First-principles data

Within PBEsol+D3, Cd1 F4 Sr1 (I4_1/a) (remark: doubtful) is found to have a harmonic mean of the directional hole effective masses of 4.078 mₑ.
Cs3Au2I (Immm) was studied in r2SCAN (remark: doubtful), where its harmonic mean of the directional hole effective masses equals 1.269 mₑ.
Ag1 Se1 Te1 Y1 (Cmm2) was studied in PBEsol, where its harmonic mean of the directional hole effective masses equals 0.423 mₑ, its G_VRH equals 24.16 GPa, its E_VRH equals 62.60 GPa, its max. Γ phonon freq. (computed cell) equals 186.3 1/cm, its ν_VRH equals 0.295 and its polycrystalline longitudinal sound velocity equals 3.572 km s⁻¹.
Within PBEsol, Cd3 Ga1 In2 P3 Se3 (Cm) is found to have a harmonic mean of the directional hole effective masses of 0.126 mₑ, a G_VRH of 25.33 GPa, an E_VRH of 66.75 GPa, a max. Γ phonon freq. (computed cell) of 343.8 1/cm, an alloy formation enthalpy from the R3m parent compounds CdInPSe and CdGaPSe of -2.749 meV atom⁻¹ and a ν_VRH of 0.318.
Al2 Cd2 O5 (Ima2) was studied in PBEsol (remark: doubtful), where its harmonic mean of the directional hole effective masses equals 2.258 mₑ.
Within TASK, Ge1 Mn1 Rh1 Ti1 (F-43m) is found to have a harmonic mean of the directional hole effective masses of 0.287 mₑ.
KLiWO4 (I-4) was studied in vdW-DF3-opt2 (remark: doubtful), where its harmonic mean of the directional hole effective masses equals 5.417 mₑ.
cesium tetrachlorozincate (I4/mmm) was studied in r2SCAN (remark: doubtful), where its harmonic mean of the directional hole effective masses equals 1.361 mₑ.
Within PBEsol, Cs1 Ga1 H1 N1 (P3m1) is found to have a harmonic mean of the directional hole effective masses of 0.514 mₑ, a G_VRH of 45.30 GPa, an E_VRH of 110.1 GPa, an elastic constant C11 of 161.2 GPa and an elastic constant C12 of 40.70 GPa.
H4 K1 Rb2 Tl1 (Cmmm) was studied in WC, where its harmonic mean of the directional hole effective masses equals 0.966 mₑ.
Rb2ThPbS4 (P2/m) was studied in r2SCAN, where its harmonic mean of the directional hole effective masses equals 0.643 mₑ.
Within r2SCAN+D3(BJ), ordered Cs0.5K0.5PO2 (C2) (remark: doubtful) is found to have a harmonic mean of the directional hole effective masses of 3.889 mₑ.